[RPBE//rev-vdW-DF2] the reaction BH3* → BH2* + H* on Ru(10-15) precovered with 2.4 Me-amd per nm², 1.69 nm² cell, Me-amd: N,N'-dimethylacetamidinate (remark: the top lies below the separated reactants or products): activation barrier from the adsorbed reactant = -0.26 eV, reverse activation barrier from the separately adsorbed products = -0.24 eV
[optB88-vdW//rev-vdW-DF2] reaction Mo(PhEt)2* → Mo(PhEt)* + PhEt* on Mo(321) precovered with 7.8 H per nm², 1.67 nm² cell, PhEt: ethylbenzene (remark: the same calculation in rev-vdW-DF2 missed its lab check on clean surfaces' barriers; an adsorbate's ring lies on the surface, and has nearly left its metal; DFT didn't follow the whole path): activation barrier from the adsorbed reactant = 0.38 eV